Computed values

DFT-LDA run on WGeSi (100) surface [I4mm], 4.9 Å slab (remark: doubtful: it includes the strain energy of another functional's geometry) finished: surface energy σ = 2.45 J m-2
GGA-PBEsol run on Fe2B [I4/mcm], (101) surface, 6.4 Å film finished: surface energy σ = 3.18 J m-2
GGA-PBE run on ZrTiO4 [I-4m2], (100) surface, 3.9 Å film (remark: doubtful: it includes the strain energy of another functional's geometry) finished: surface energy σ = 0.61 J m-2
GGA-PBE run on InGaNAs (11-20) surface [P3m1], 5.3 Å slab (remark: doubtful: it includes the strain energy of another functional's geometry) finished: surface energy σ = -0.04 J m-2